PET-OMat-S (machine-learned potential) predicts that Cd2SnSiAs4 (I-4) has a polycrystalline shear modulus in the Voigt-Reuss-Hill approximation of 25.02 GPa, an isotropic Young's modulus in the Voigt–Reuss–Hill (VRH) scheme of 64.44 GPa, an elastic tensor component C11 of 74.16 GPa, an elastic tensor component C12 of 38.58 GPa, an elastic tensor component C13 of 40.22 GPa and an elastic tensor component C33 of 68.98 GPa.

LAK predicts that SbH4Br (#129) has a computed Eg of 3.95 eV.